DFT results

When the reaction cyclo[C(C(C)(CH2))CHCC(C)CHCH]* → CH2C(C)C(CHC)CHCHCC* on Ru(10-11) is calculated with rev-vdW-DF2 (remark: this method missed its lab check), the forward activation barrier from the adsorbed reactant is 0.48 eV.